{"compound": "KLiSnS2", "space_group": "C2/m", "system": "at 4 GPa", "method": "DD-RSH-CAM", "calculated lowest direct bandgap [eV]": 3.162}
{"compound": "MgScAlO4", "space_group": "Imma", "method": "rigid-ion Morse (force field)", "ΔH_mix relative to MgAl2O4 (Fd-3m) and MgSc2O4 (Fd-3m) [meV atom⁻¹]": 61.54}
{"compound": "Ti2NbC2N", "space_group": "P3m1, No. 156", "method": "PBEsol", "C33 [GPa]": 510.4, "C44 [GPa]": 216.3, "direction-averaged Drude plasma frequency [eV]": 5.424, "bare in-plane plasma frequency ω_p,ab [eV]": 5.691, "c-axis unscreened plasma energy [eV]": 4.848, "orientation-averaged ρλ product [10⁻¹⁶ Ω m²]": 10.24}
{"compound": "TaCdN2", "space_group": "I4_1/amd, No. 141", "method": "PBEsol", "cell volume per atom [Å^3/atom]": 12}
{"compound": "MgCaSrS3", "space_group": "C2/c, No. 15", "method": "r2SCAN", "cell volume per atom [Å^3/atom]": 23}
{"compound": "MgZnCdBeSe4", "space_group": "I-4", "method": "MACE-MPA-0 (machine-learned potential)", "cell volume per atom [Å^3/atom]": 24}
{"compound": "Al7InN5AsP2", "space_group": "Pm, No. 6", "system": "uniaxially strained by +2% along [010]", "method": "sX-LDA", "calculated lowest direct bandgap [eV]": 0.188}
{"compound": "WSi3C4", "space_group": "Amm2", "system": "-3% biaxial strain in the (001) plane", "method": "GFN1-xTB (tight binding)", "lowest optical phonon frequency at Γ (imaginary shown as negative) [1/cm]": 120.9}